Formula; Functional; Remark; Energy change when the adatom swaps with a surface atom [eV]
isolated Co adatom on Cu(100) whose top layer contains Ru at a fraction of 1/4; DFT-PBEsol; the added element's arrangement is assumed; -0.432